Computed values

Calculations on the (010) surface of In3Al2PSb4 (space group Cm) (8.8 Å film) with MS-PBEl (remark: doubtful: it includes the strain energy of another functional's geometry) yield a surface energy of 0.41 J/m².

With PBEsol, we obtain for the (1 0 0) tetragonal tantalum monophosphide surface (space group I4₁md) (8.3 Å thick) a surface energy of 3.12 J/m².

Calculations on the (1 0 1) tetragonal Zr₄PtGa surface (space group P4/mcc) (8.4 Å thick) with LDA (remark: doubtful: it includes the strain energy of another functional's geometry) yield a surface energy of 1.93 J/m².

With HSE06, we obtain for the (1 0 0) orthorhombic uranium(V,VI) oxide surface (space group Cmmm) (10.4 Å thick) (remark: doubtful: it includes the strain energy of another functional's geometry) a surface energy of 0.58 J/m².

With LDA, we obtain for the (1 0 0) tetragonal Ba₂Sr₂P₂O surface (space group I4/mmm) (12.1 Å thick) a surface energy of 0.89 J/m².

Calculations on the (010) surface of NbVC (space group Pnma) (8.9 Å film) with PBEsol yield a surface energy of 3.31 J/m².

Calculations on the (1 0 0) tetragonal Cu₃SbTe₄ surface (space group I-42m) (15.1 Å thick) with PET-OMat-S (machine-learned potential) yield a surface energy of 0.42 J/m².

With PBEsol+SOC, we obtain for the (11-20) rhombohedral CoCu surface (space group R-3m) (5.0 Å thick) (remark: doubtful: it includes the strain energy of another functional's geometry) a surface energy of 2.36 J/m².

Calculations on the (10-10) hexagonal Nb₂Co₃Sn surface (space group P6₃/mmc) (12.9 Å thick) with r2SCAN+rVV10 yield a surface energy of 2.98 J/m².

With HSE06, we obtain for the (1 1 0) tetragonal MgYPd₂ surface (space group P4/mmm) (7.1 Å thick) (remark: doubtful: it includes the strain energy of another functional's geometry) a surface energy of 0.99 J/m².

Calculations on the (11-20) surface of BaCo2F6 (space group P-31m) (8.0 Å film) with r2SCAN+rVV10 (remark: doubtful: it includes the strain energy of another functional's geometry) yield a surface energy of 0.66 J/m².

Calculations on the (1 0 0) monoclinic Sc₅AsSe₅ surface (space group C2/m) (11.4 Å thick) with mBEEF (remark: doubtful: it includes the strain energy of another functional's geometry) yield a surface energy of 1.21 J/m².

Calculations on the (1 1 0) orthorhombic Lu₃Ru₂Ge₃ surface (space group Cmcm) (7.8 Å thick) with PET-OMAD-S (machine-learned potential) yield a surface energy of 1.65 J/m².

Calculations on the (0 0 1) cubic BaPtGe surface (space group P2₁3) (10.1 Å thick) with PET-OMAD-S (machine-learned potential) yield a surface energy of 0.88 J/m².

With r2SCAN, we obtain for the (1 1 0) tetragonal W₄Mo₅ surface (space group I4/mmm) (13.3 Å thick) a surface energy of 3.19 J/m².

Calculations on the (1 0 0) tetragonal KNa₂VSe₄ surface (space group I-42m) (7.5 Å thick) with BEEF-vdW (remark: doubtful: it includes the strain energy of another functional's geometry) yield a surface energy of 0.21 J/m².